Crystal & System & Method & Remark & Result \\
\hline
In-Ga-Zn oxide (amorphous, 1:1:2 metal atomic ratio) & O atom (bonded to 1 In and 3 Zn at 1.94 to 2.25 Å), undefected host, quenched structure no. 1 & r²SCAN with semicore states & such values missed their lab check; a learned potential made the glass & electric quadrupole coupling constant C_Q of the O-17 nucleus 0.92 MHz \\
a-InGaZnO4 (low density, 5.24 g/cc) & O atom (bonded to 2 In and 2 Zn; 2.89 Å from the defect) at interstitial H (charge -1; as H on metal; nearest metals Zn at 1.8 Å, In at 1.9 Å, Zn at 2.7 Å, Ga at 2.7 Å and In at 2.8 Å) & HSE06 on r²SCAN geometries & such values missed their lab check; a learned potential made the glass; usually not the lowest form at this charge; includes a lasting rearrangement of the glass & electric quadrupole coupling constant C_Q of the O-17 nucleus 2.39 MHz \\
amorphous In-Ga-O with In:Ga = 1:1 & O atom (bonded to 1 In and 2 Ga; 2.85 Å from the defect) at interstitial H (charge -1; as H on metal; nearest metals In at 1.8 Å, Ga at 2.7 Å, In at 2.8 Å, Ga at 2.9 Å and Ga at 3.1 Å) & r²SCAN & such values missed their lab check; a learned potential made the glass; usually not the lowest form at this charge & electric quadrupole coupling constant C_Q of the O-17 nucleus 4.79 MHz; η (EFG) 0.57 \\
In-Ga-Zn oxide (amorphous, 3:1:2 metal atomic ratio) & O atom (bonded to 1 In and 2 Ga; 2.21 Å from the defect) at interstitial H (charge -1; as a hydroxyl; nearest metals In at 2.6 Å, In at 2.6 Å, Ga at 2.7 Å, Zn at 2.8 Å and In at 3.1 Å) & LAK on r²SCAN geometries & such values missed their lab check; a learned potential made the glass; it may ionize in a larger cell; metals trap two of the electrons, and in HSE06 such forms are almost never as stable as charge +1 & electric quadrupole coupling constant C_Q of the O-17 nucleus 5.53 MHz \\